Simulation summary

thermal Cu(hfac)2/SiH4 ALD process for Cu on Cu(111), doses: 10 Pa for 2 s then 100 Pa for 10 s, with 5 s purges, hfac: hexafluoroacetylacetonate by a mean-field microkinetic model on RPBE//rev-vdW-DF2 (worse than guessing on published processes) (remark: this model missed its lab check; the precursor already loosens a ligand as it lands; the model has no sink for the precursor's carbon, so any that stays limits growth; no growth of Cu, with solid Cu15Si4 favoured; that may be false, as this functional puts deposition too far uphill) → net growth per cycle (GPC) of Cu at 100 °C 0.00 atoms/nm²